Simulation summary

rev-vdW-DF2 run on CH3CH2I(ads) on PF3-precovered Mo(110) with a PF3 areal density of 3.6 × 10^14 cm⁻², periodic surface cell of 1.12 square nanometres (remark: this method missed its lab check on clean surfaces) finished: ΔE_ads (negative for stable adsorption) = -1.74 eV, change in adsorption energy relative to the clean surface (positive = weaker binding) = -0.33 eV
r2SCAN+rVV10 run on amorphous SiO2 (OH/Si = 1/6, modeled as Si36O75H6), reaction Si-O + CH3OH → Si-OCH3 + H-O of one molecule with one Si-O bond, mean from a sample of 3 typical bonds (remark: this method missed its lab check on reaction energies; the glass is a bond-switching model; at some sites it includes a lasting rearrangement of the glass) finished: E(product) − E(empty glass) − E(free molecule) = 0.61 eV
PBEsol run on hydroxylated α-cristobalite SiO2(101) (single silanols, 4.9 OH/nm²), band of the antisymmetric N-C stretch of CH3 bonded to N (mixed with the rock of CH3 bonded to N; the lower in wavenumber of 2 such; one mode per cell) at the reacting site after the step O-H* + HfCp(NMe2)3 → O-Hf(NMe2)3* + CpH, slab model with a cell area of 1.6 nm² (remark: such values missed their lab check in r2SCAN+rVV10; the product may have lower forms) finished: harmonic wavenumber = 1116 cm^-1
transition-state theory on rev-vdW-DF2//r2SCAN+rVV10 run on H-terminated GaN(0001), reaction AlCH3(g) + H* → AlH(CH3)* (insertion in a surface bond) at a surface Ga atom, 75% H coverage of the top-layer atoms, lateral cell area 1.05 nm² (remark: not checked against measurements; a higher saddle may lie on the way; a lower path may exist) finished: log10 r (r in s⁻¹ per free site), from the gas phase at 1 Torr and 900 °C = 1.4, log10 r (r in s⁻¹ per free site), from the gas phase at 1 Torr and 1100 °C = 1.5, log10 k (s⁻¹) for barrier crossing from the adsorbed state, 700 °C = -0.5, log10 k (s⁻¹) for barrier crossing from the adsorbed state, 900 °C = 1.9, log10 k (s⁻¹) for barrier crossing from the adsorbed state, 1100 °C = 3.5